GGA-PBEsol run on NaAlS2 [No. 15] (remark: doubtful) finished: reciprocal of the direction-averaged inverse hole effective mass = 0.704 mₑ
r²SCAN run on BaSbAsO6 [No. 149] (remark: doubtful) finished: reciprocal of the direction-averaged inverse hole effective mass = 3.088 mₑ
PBEsol+D3(BJ) run on KTlS [No. 156] finished: reciprocal of the direction-averaged inverse hole effective mass = 0.914 mₑ, modulus of rigidity (Hill average) = 10.52 GPa, Young's modulus E in the Hill approximation = 27.52 GPa, elastic stiffness coefficient c11 = 38.75 GPa, elastic stiffness coefficient c12 = 13.30 GPa
TASK run on AgInSe2O8 [No. 12] (remark: doubtful) finished: reciprocal of the direction-averaged inverse hole effective mass = 4.804 mₑ
r²SCAN run on BeCdSn2P4 [No. 82] finished: reciprocal of the direction-averaged inverse hole effective mass = 0.212 mₑ
optB86b-vdW run on As2ZrO5 [No. 36] finished: reciprocal of the direction-averaged inverse hole effective mass = 1.810 mₑ
r²SCAN run on YMgNS [No. 166] finished: reciprocal of the direction-averaged inverse hole effective mass = 1.153 mₑ
DFT-LDA run on SrSbH [No. 160] (remark: doubtful: the gap is so narrow that the bands may be inverted) finished: reciprocal of the direction-averaged inverse hole effective mass = 0.202 mₑ
r2SCAN+D3(BJ) run on Ag2InBSe4 [I-4] finished: reciprocal of the direction-averaged inverse hole effective mass = 0.665 mₑ
r²SCAN run on Fr2Li2Hg2TeSe3 [No. 5] finished: reciprocal of the direction-averaged inverse hole effective mass = 0.476 mₑ, largest normal-mode wavenumber at the simulation cell's Brillouin-zone center = 293.4 cm-1, excess enthalpy over a mechanical mixture of I-4m2 FrLiHgSe2 and I-4m2 FrLiHgTe2 = 6.781 meV/atom
r²SCAN run on NaBHfO4 [No. 82] finished: reciprocal of the direction-averaged inverse hole effective mass = 3.220 mₑ
r²SCAN run on KAgMgS2 [No. 13] (remark: doubtful) finished: reciprocal of the direction-averaged inverse hole effective mass = 0.731 mₑ
DFT-LDA run on ZrSe2I2 [No. 12] finished: reciprocal of the direction-averaged inverse hole effective mass = 1.228 mₑ
GGA-PBEsol run on Ra3Sr3Te2O4 [P-1] (remark: doubtful) finished: reciprocal of the direction-averaged inverse hole effective mass = 0.612 mₑ
r²SCAN run on Ba2ZnTe2F2 [No. 115] finished: reciprocal of the direction-averaged inverse hole effective mass = 0.724 mₑ
LAK run on SrMgHgN2 [No. 107] finished: reciprocal of the direction-averaged inverse hole effective mass = 0.632 mₑ
TASK run on MgZrSiO5 [Cc] (remark: doubtful) finished: reciprocal of the direction-averaged inverse hole effective mass = 4.221 mₑ
GGA-PBEsol run on MgIn2Se2Te2 [No. 1] finished: reciprocal of the direction-averaged inverse hole effective mass = 0.252 mₑ, modulus of rigidity (Hill average) = 13.64 GPa, Young's modulus E in the Hill approximation = 34.84 GPa, Hill-averaged Poisson ratio = 0.277, longitudinal wave speed cL in a polycrystal = 2.953 km/s
DFT-LDA run on MgCdHg2S4 [No. 121] finished: reciprocal of the direction-averaged inverse hole effective mass = 0.195 mₑ
TASK run on Rb2CuBi [Cmcm] (remark: doubtful) finished: reciprocal of the direction-averaged inverse hole effective mass = 2.419 mₑ
WC run on AuIrS2 [No. 166] finished: reciprocal of the direction-averaged inverse hole effective mass = 0.600 mₑ
GGA-PBEsol run on Mg2GaBiO6 [R3] finished: reciprocal of the direction-averaged inverse hole effective mass = 1.957 mₑ, modulus of rigidity (Hill average) = 78.99 GPa, Young's modulus E in the Hill approximation = 202.3 GPa, elastic stiffness coefficient c11 = 273.8 GPa, elastic stiffness coefficient c12 = 112.3 GPa
r2SCAN+rVV10 run on Be4SO3 [No. 38] finished: reciprocal of the direction-averaged inverse hole effective mass = 0.496 mₑ, excess enthalpy over a mechanical mixture of P42/mnm BeO and P42/mnm BeS = 259.8 meV/atom
BEEF-vdW run on Sr5Se3STe [No. 8] finished: reciprocal of the direction-averaged inverse hole effective mass = 0.481 mₑ, excess enthalpy over a mechanical mixture of I4/m Sr5Se4Te and I4/m Sr5S4Te = 3.290 meV/atom
r²SCAN run on K2SrSnS4 [No. 121] finished: reciprocal of the direction-averaged inverse hole effective mass = 1.546 mₑ
DFT-LDA run on Sc5InN6 [No. 164] (remark: doubtful: the gap is so narrow that the bands may be inverted) finished: reciprocal of the direction-averaged inverse hole effective mass = 0.384 mₑ
GGA-PBEsol run on Cs2Au2Zn2TeSe3 [No. 8] finished: reciprocal of the direction-averaged inverse hole effective mass = 0.611 mₑ, modulus of rigidity (Hill average) = 8.20 GPa, Young's modulus E in the Hill approximation = 21.78 GPa, largest normal-mode wavenumber at the simulation cell's Brillouin-zone center = 227.8 cm-1, excess enthalpy over a mechanical mixture of Cmme CsAuZnSe2 and Cmme CsAuZnTe2 = 3.646 meV/atom, Hill-averaged Poisson ratio = 0.328
TASK run on CuC2N3 [Cmcm] (remark: doubtful) finished: reciprocal of the direction-averaged inverse hole effective mass = 1.015 mₑ
r²SCAN run on ScGaAl2N4 [Pm] finished: reciprocal of the direction-averaged inverse hole effective mass = 2.693 mₑ
GGA-PBEsol run on HgN2 [No. 12] finished: reciprocal of the direction-averaged inverse hole effective mass = 0.453 mₑ
HLE17 run on ScInN2 [Pmmn] (remark: doubtful) finished: reciprocal of the direction-averaged inverse hole effective mass = 0.697 mₑ
MGGAC run on In2Ga3AsSb4 [No. 160] finished: reciprocal of the direction-averaged inverse hole effective mass = 0.187 mₑ